DFT results

[r2SCAN] Fe3Pt4PdNi4 (#6), neutral missing nickel atom (next to 4 Fe, 2 Ni, 2 Pd and 4 Pt), 24-atom host supercell: mean outward shift of the defect site's first shell of neighbours = -0.014 Å, largest shift of a host atom = 0.073 Å
[r2SCAN] Mg6ZnGa (#38), neutral missing magnesium atom (site 2 of 4), 32-atom host supercell: mean outward shift of the defect site's first shell of neighbours = -0.057 Å, largest shift of a host atom = 0.213 Å
[r2SCAN] Cs5H4Br (#12), neutral missing cesium atom (next to 6 H), 30-atom host supercell: mean outward shift of the defect site's first shell of neighbours = 0.365 Å, largest shift of a host atom = 0.411 Å
[r2SCAN] Mg5RhCu4 (#123), neutral missing copper atom (14-fold site), 40-atom host supercell: mean outward shift of the defect site's first shell of neighbours = -0.005 Å, largest shift of a host atom = 0.076 Å
[r2SCAN] Ga7P4As3 (#8), neutral arsenic antisite on the phosphorus site (site 2 of 4), 42-atom host supercell: mean outward shift of the defect site's first shell of neighbours = 0.061 Å, largest shift of a host atom = 0.067 Å
[r2SCAN] Nb2MoAlC2 (#156), neutral missing aluminum atom (next to 6 Al and 6 Nb), 48-atom host supercell: mean outward shift of the defect site's first shell of neighbours = -0.013 Å, largest shift of a host atom = 0.158 Å
[r2SCAN] Mg2Cd5Se2Te5 (Cm), neutral Se vacancy (next to 1 Cd and 3 Mg), 42-atom cell: mean outward shift of the defect site's first shell of neighbours = 0.023 Å, largest shift of a host atom = 0.941 Å
[rVV10] TaNbMo2S8 (#25), neutral tantalum antisite on the molybdenum site (site 2 of 2), 24-atom host supercell: mean outward shift of the defect site's first shell of neighbours = 0.022 Å, largest shift of a host atom = 0.023 Å
[r2SCAN] LaN2 (#139), neutral missing lanthanum atom, 24-atom host supercell: mean outward shift of the defect site's first shell of neighbours = 0.035 Å, largest shift of a host atom = 0.082 Å
[r²SCAN+D3(BJ)] Po2Bi2Se (R-3m), neutral Se-on-Bi antisite, 35-atom cell: mean outward shift of the defect site's first shell of neighbours = 0.084 Å, largest shift of a host atom = 0.134 Å
[r2SCAN] MoFeRhNi (#119), neutral iron antisite on the nickel site, 36-atom host supercell (remark: doubtful): mean outward shift of the defect site's first shell of neighbours = 0.008 Å, largest shift of a host atom = 0.013 Å
[r2SCAN] Hf7C3 (#166), neutral missing hafnium atom (site 2 of 4), 30-atom host supercell: mean outward shift of the defect site's first shell of neighbours = 0.152 Å, largest shift of a host atom = 0.153 Å
[r2SCAN] NbAuAl (#194), neutral missing gold atom, 36-atom host supercell: mean outward shift of the defect site's first shell of neighbours = -0.193 Å, largest shift of a host atom = 0.195 Å
[r2SCAN] InGaAsSb (#31), neutral antimony antisite on the arsenic site, 32-atom host supercell: mean outward shift of the defect site's first shell of neighbours = 0.135 Å, largest shift of a host atom = 0.146 Å
[r2SCAN] Cu2BiInSe4 (#121), neutral selenium antisite on the bismuth site, 32-atom host supercell: mean outward shift of the defect site's first shell of neighbours = -0.100 Å, largest shift of a host atom = 0.198 Å
[PBEsol] KThCuS3 (#63), neutral missing thorium atom, 36-atom host supercell: mean outward shift of the defect site's first shell of neighbours = 0.025 Å, largest shift of a host atom = 0.315 Å
[r2SCAN] La2Pd4GaAl3 (#21), neutral missing palladium atom (site 1 of 3), 30-atom host supercell: mean outward shift of the defect site's first shell of neighbours = -0.255 Å, largest shift of a host atom = 0.271 Å
[HSE06] ordered CdSe0.75Te0.25 (#115), neutral tellurium antisite on the selenium site (site 2 of 2), 32-atom host supercell: mean outward shift of the defect site's first shell of neighbours = 0.127 Å, largest shift of a host atom = 0.130 Å
[PBEsol] CrCo2GaC (#123), neutral missing gallium atom, 30-atom host supercell: mean outward shift of the defect site's first shell of neighbours = -0.026 Å, largest shift of a host atom = 0.479 Å
[r2SCAN] Ti3AlN2 MAX phase, neutral missing aluminum atom, 48-atom host supercell: mean outward shift of the defect site's first shell of neighbours = -0.009 Å, largest shift of a host atom = 0.060 Å
[r²SCAN+D3(BJ)] ScSbSeTe2 (#1), neutral missing scandium atom (site 3 of 3), 30-atom host supercell (remark: doubtful: the cell, or its vacuum, may be too small for this result): mean outward shift of the defect site's first shell of neighbours = 0.225 Å, largest shift of a host atom = 0.642 Å
[r2SCAN] CuHf2Bi3 (#115), neutral missing bismuth atom (5-fold site), 24-atom host supercell: mean outward shift of the defect site's first shell of neighbours = 0.154 Å, largest shift of a host atom = 0.495 Å
[r2SCAN] LaCoIrGe2 (I-4m2), neutral La-on-Ir antisite, 25-atom cell: mean outward shift of the defect site's first shell of neighbours = 0.311 Å, largest shift of a host atom = 0.353 Å
[r2SCAN] InCuHfSe3 (#63), neutral copper antisite on the hafnium site, 36-atom host supercell: mean outward shift of the defect site's first shell of neighbours = 0.001 Å, largest shift of a host atom = 0.514 Å
[r2SCAN] PtNi3Al4 (#139), neutral missing nickel atom (next to 8 Al, 5 Ni and 1 Pt), 32-atom host supercell: mean outward shift of the defect site's first shell of neighbours = -0.023 Å, largest shift of a host atom = 0.077 Å
[r2SCAN] Sr2Cu4InGe3 (P-4m2), neutral Cu vacancy (site 1 of 3), 30-atom cell: mean outward shift of the defect site's first shell of neighbours = 0.042 Å, largest shift of a host atom = 0.150 Å
[r2SCAN] MgC2O4 (#14), neutral missing oxygen atom (2-fold site), 28-atom host supercell: mean outward shift of the defect site's first shell of neighbours = -0.165 Å, largest shift of a host atom = 0.190 Å
[r²SCAN+D3(BJ)] Hf3TiS2Se6 (#12), neutral missing hafnium atom (next to 4 S and 2 Se), 36-atom host supercell: mean outward shift of the defect site's first shell of neighbours = 0.095 Å, largest shift of a host atom = 0.163 Å
[r2SCAN] Na2PbMnBr6 (R3), neutral Na vacancy (site 2 of 2), 30-atom cell: mean outward shift of the defect site's first shell of neighbours = 0.072 Å, largest shift of a host atom = 0.135 Å
[r2SCAN] Na2H4AlO4Cl (#129), neutral missing chlorine atom, 48-atom host supercell: mean outward shift of the defect site's first shell of neighbours = -0.015 Å, largest shift of a host atom = 0.077 Å
[r2SCAN] CaZrIr2 (P4/mmm), neutral Zr-on-Ir antisite, 32-atom cell: mean outward shift of the defect site's first shell of neighbours = 0.029 Å, largest shift of a host atom = 0.202 Å
[r2SCAN] GeSiO4 (P-421m), neutral Si-on-Ge antisite, 24-atom cell: mean outward shift of the defect site's first shell of neighbours = -0.065 Å, largest shift of a host atom = 0.082 Å